First-principles data

[DFT (PBEsol)] tetragonal TaMoC₂ (tantalum molybdenum carbide) (space group P4/mmm) (remark: doubtful): formation energy referenced to the Fm3̄m phases of TaC and MoC = 2.436 meV per atom